DFT results

Compound; Symmetry; System; Functional; Remark; Result
ZnCd2Sn3O6; P4mm; at 4 GPa; SCAN; -; calculated band gap 0.16 eV
Ca5Pt4; C2/m, No. 12; -; SevenNet-0 (machine-learned potential); -; lowest optical phonon at the zone centre (negative if imaginary) 44.97 cm⁻¹
Si2H8N2; P21/c, No. 14; at a pressure of 2 GPa; r2SCAN+D3(BJ); -; volume 8.9 Å³/atom
ordered Mg0.5Hg0.5S; Pmc21, No. 26; -; SevenNet-l3i5 (machine-learned potential); without LO-TO splitting; top optical phonon 318 cm-1
ZrSnS4; P-4m2; -3% uniaxial strain along [001]; DFT-HSE06; -; "lattice constant a 7.426 Å; lattice constant c 10.18 Å; density 4.000 g/cm³; mean distance to the nearest neighbour 2.549 Å; shortest distance from S to its first shell of neighbours 2.532 Å; longest distance from S to its first shell of neighbours 2.592 Å"
C6H18B3Cl6N3Ge3; R3c, No. 161; in the C6H18B3Cl6N3Si3 lattice; rVV10; -; bulk modulus 16 GPa
InGa2Sc3N6; Amm2; +2% biaxial strain in the (001) plane; DFT-PBEsol; -; "energy relative to the unstrained cell 6.277 meV/atom; mean in-plane stress, positive in tension 3.992 GPa"
BaSrIr2O6; P3m1, No. 156; -; DFT-r2SCAN; -; volume 14.5 Å³/atom
In2Al3P4Sb; Cm, No. 8; -; DFT-r2SCAN; -; calculated band gap 1.43 eV
Cu4In2Sn; R-3m; at 3 GPa; PET-OMAD-S (machine-learned potential); -; volume 16.3 Å³/atom
Li4HF3; Pm-3m, No. 221; -; WC; -; "hole mass (harmonic mean over directions) 2.109 m_e; shear modulus (Hill average) 51.46 GPa; Young's modulus (Hill average) 120.9 GPa; elastic constant C11 117.8 GPa; elastic constant C12 34.04 GPa"
MgLa4Ag2Zn; R-3m, No. 166; uniaxial strain ε = +1% along [0001]; LDA+SOC; -; density of states within about 0.2 eV of the Fermi level 1.185 states/eV per atom